First-principles data

PbSi5C3Ge3 in Cm, No. 8; PBEsol; near-Fermi-level density of states (DOS, window half-width ≈ 0.4 eV) 0.202 states/eV per atom
ScTa in Pmmn; PBE; near-Fermi-level density of states (DOS, window half-width ≈ 0.4 eV) 0.988 states/eV per atom
W6AlSiC4 in P-6m2, No. 187, uniaxially strained by -2% along [1-100]; PBEsol; near-Fermi-level density of states (DOS, window half-width ≈ 0.4 eV) 0.624 states/eV per atom; strain-induced change in total energy 4.669 meV/atom; σ (uniaxial, tension positive) -5.850 GPa
MgCo6P4 in P-6m2, +1% uniaxial strain along [0001]; r²SCAN; near-Fermi-level density of states (DOS, window half-width ≈ 0.4 eV) 0.547 states/eV per atom; strain-induced change in total energy 0.825 meV/atom; σ (uniaxial, tension positive) 2.303 GPa
Hf2NbTiO8 in P-42m, -0.8% uniaxial strain along [001]; PBE (remark: doubtful); near-Fermi-level density of states (DOS, window half-width ≈ 0.4 eV) 0.228 states/eV per atom; spin polarization ratio near the Fermi energy 53.29 %
NbWMo2S8 in P3m1, No. 156, -1% equibiaxial strain in (0001); optB88-vdW; near-Fermi-level density of states (DOS, window half-width ≈ 0.4 eV) 0.189 states/eV per atom
HfZrAu2Al2 in P-62m, No. 189; WC; near-Fermi-level density of states (DOS, window half-width ≈ 0.4 eV) 0.456 states/eV per atom
HfTi7Si7Ge in Pm, No. 6, external pressure of 1.5 GPa; MS2; near-Fermi-level density of states (DOS, window half-width ≈ 0.4 eV) 0.360 states/eV per atom